Computed values

* Ba2OTe (P4/nmm, #129), Te_i center, at the chemical potential limit most favorable to the defect: r2SCAN+rVV10 with HSE06 band edges (remark: further charges may be stable) formation energy in the +2 charge state with the Fermi level at the valence band maximum 1.23 eV, formation energy in the +1 charge state with the Fermi level at the valence band maximum 1.69 eV
* NiPt2Zn (Cmmm): r2SCAN EFG Vzz (Pt) 12.4 ×10²¹ V/m², ηQ(Pt) 0.07
* CrMnFeGa (I-4m2, #119): r2SCAN Weiss constant θ -916 K
* 3R-TaS2 (R3m, #160): r2SCAN antiferromagnetic ordering temperature 165 K, magnetic transition temperature (MFA) 299 K, Weiss constant θ 47 K